| Compound | Symmetry | Functional | Result |
|---|---|---|---|
| OsBaO5 | Imm2 | r²SCAN + SOC | hole-band spin splitting 0.00 meV; conduction-band spin splitting 30 meV; SOC-induced spin-splitting parameter α (conduction band) 0.11 eV Å |
| SrTe2O5 | P2_1/c | r²SCAN + SOC | hole-band spin splitting 0.00 meV; valence-band spin-splitting constant 0.00 eV Å; conduction-band spin splitting 0.00 meV; SOC-induced spin-splitting parameter α (conduction band) 0.00 eV Å |
| TlRb5I6 | C2/m | r²SCAN + SOC | hole-band spin splitting 0.00 meV; valence-band spin-splitting constant 0.00 eV Å; conduction-band spin splitting 0.00 meV; SOC-induced spin-splitting parameter α (conduction band) 0.00 eV Å |
| Ag3(NO3)2(SCN) | P-1 | r²SCAN + SOC | hole-band spin splitting 0.00 meV; valence-band spin-splitting constant 0.00 eV Å; conduction-band spin splitting 0.00 meV; SOC-induced spin-splitting parameter α (conduction band) 0.00 eV Å |
| PtNa2S3 | C2/m | r²SCAN + SOC | hole-band spin splitting 0.00 meV; valence-band spin-splitting constant 0.00 eV Å; conduction-band spin splitting 0.00 meV; SOC-induced spin-splitting parameter α (conduction band) 0.00 eV Å |
| K2TiAt6 | Fm-3m | r²SCAN + SOC | hole-band spin splitting 0.00 meV; valence-band spin-splitting constant 0.00 eV Å; conduction-band spin splitting 0.00 meV; SOC-induced spin-splitting parameter α (conduction band) 0.00 eV Å |
| AlReGe | I4mm | r²SCAN + SOC | hole-band spin splitting 19 meV; valence-band spin-splitting constant 0.89 eV Å; conduction-band spin splitting 190 meV |
| K2Cu2HgCl6 | C2/m | r²SCAN + SOC | hole-band spin splitting 0.00 meV; valence-band spin-splitting constant 0.00 eV Å; conduction-band spin splitting 0.00 meV; SOC-induced spin-splitting parameter α (conduction band) 0.00 eV Å |
| Au2SrSiS4 | I222 | r²SCAN + SOC | hole-band spin splitting 12 meV; valence-band spin-splitting constant 0.24 eV Å; conduction-band spin splitting 8 meV; SOC-induced spin-splitting parameter α (conduction band) 0.24 eV Å |
| Mg3Ca4Sr2Ba3Si6O24 | P3 | r²SCAN + SOC | hole-band spin splitting 2 meV; conduction-band spin splitting 0.00 meV |
| GaInSe3 | P6_1 | r²SCAN + SOC | hole-band spin splitting 0.00 meV; valence-band spin-splitting constant 0.07 eV Å; conduction-band spin splitting 0.00 meV; SOC-induced spin-splitting parameter α (conduction band) 0.05 eV Å |
| Ga2Al2Sb2O9 | Pbam | r²SCAN + SOC | hole-band spin splitting 0.00 meV; valence-band spin-splitting constant 0.00 eV Å; conduction-band spin splitting 0.00 meV; SOC-induced spin-splitting parameter α (conduction band) 0.00 eV Å |
| InBiNa2S4 | P2/m | r²SCAN + SOC | hole-band spin splitting 0.00 meV; valence-band spin-splitting constant 0.00 eV Å; conduction-band spin splitting 0.00 meV; SOC-induced spin-splitting parameter α (conduction band) 0.00 eV Å |
| Al2TlRbCl8 | R-3 | r²SCAN + SOC | hole-band spin splitting 0.00 meV; valence-band spin-splitting constant 0.00 eV Å; conduction-band spin splitting 0.00 meV; SOC-induced spin-splitting parameter α (conduction band) 0.00 eV Å |
| Cu2ZrSe3 | P21/m | r²SCAN + SOC | hole-band spin splitting 0.00 meV; valence-band spin-splitting constant 0.00 eV Å; conduction-band spin splitting 0.00 meV; SOC-induced spin-splitting parameter α (conduction band) 0.00 eV Å |
| C12H16N2O4 | P-1 | r²SCAN + SOC | hole-band spin splitting 0.00 meV; valence-band spin-splitting constant 0.00 eV Å; conduction-band spin splitting 0.00 meV; SOC-induced spin-splitting parameter α (conduction band) 0.00 eV Å |
| C14H8Br2S2 | C2/c | r²SCAN + SOC | hole-band spin splitting 0.00 meV; valence-band spin-splitting constant 0.00 eV Å; conduction-band spin splitting 0.00 meV; SOC-induced spin-splitting parameter α (conduction band) 0.00 eV Å |
| AgTaBr6 | C2/m | r²SCAN + SOC | hole-band spin splitting 0.00 meV; valence-band spin-splitting constant 0.00 eV Å; conduction-band spin splitting 0.00 meV; SOC-induced spin-splitting parameter α (conduction band) 0.00 eV Å |
| (C4H4N2)(C6H2O4Cl2) | P-1 | r²SCAN + SOC | hole-band spin splitting 0.00 meV; valence-band spin-splitting constant 0.00 eV Å; conduction-band spin splitting 0.00 meV; SOC-induced spin-splitting parameter α (conduction band) 0.00 eV Å |
| ZrZn2F8 | C2/m | r²SCAN + SOC | hole-band spin splitting 0.00 meV; valence-band spin-splitting constant 0.00 eV Å; conduction-band spin splitting 0.00 meV; SOC-induced spin-splitting parameter α (conduction band) 0.00 eV Å |
| alpha-nitrogen | Pa-3 | r²SCAN + SOC | hole-band spin splitting 0.00 meV; valence-band spin-splitting constant 0.00 eV Å; conduction-band split-off energy 0.008 eV; conduction-band spin splitting 0.00 meV; SOC-induced spin-splitting parameter α (conduction band) 0.00 eV Å |
| TaUCsS6 | P312 | r²SCAN + SOC | hole-band spin splitting 55 meV; valence-band spin-splitting constant 0.35 eV Å; conduction-band spin splitting 14 meV; SOC-induced spin-splitting parameter α (conduction band) 0.06 eV Å |
| ZnCs3Br5 | I4/mcm | r²SCAN + SOC | hole-band spin splitting 0.00 meV; valence-band spin-splitting constant 0.00 eV Å; conduction-band spin splitting 0.00 meV; SOC-induced spin-splitting parameter α (conduction band) 0.00 eV Å |
| Cs2PoI4 | I4/mmm | r²SCAN + SOC | hole-band spin splitting 0.00 meV; valence-band spin-splitting constant 0.00 eV Å; conduction-band spin splitting 0.00 meV; SOC-induced spin-splitting parameter α (conduction band) 0.00 eV Å |